## thermal Rh ALD on a Rh(111) surface with MeCpRh(CHD) as precursor and H₂O₂ as co-reactant, doses: 10 Pa for 2 s then 100 Pa for 10 s, with 5 s purges, chd: 1,3-cyclohexadiene
a mean-field microkinetic model on rev-vdW-DF2 (worse than guessing on published processes) results
remark: this model missed its lab check; the model has no sink for the precursor's carbon, so any that stays limits growth; no sign that the precursor is stable; rests on which adsorbates are assumed to crowd each other; the precursor may go on decomposing, so the real window may end far lower; the film may be impure
maximum deposition temperature within the ALD window, scanned from 50 to 400 °C: 400 °C